DFT results

[RPBE at r2SCAN's lattice] zinc blende CdTe, Te monovacancy next to the H interstitial, charge -1, C2v symmetry (remark: the cell may be too small): mean bond length d_H–Cd from the defect H to its 2 nearest Cd atoms (64-atom host supercell, 1×1×1 k-mesh) = 1.913 Å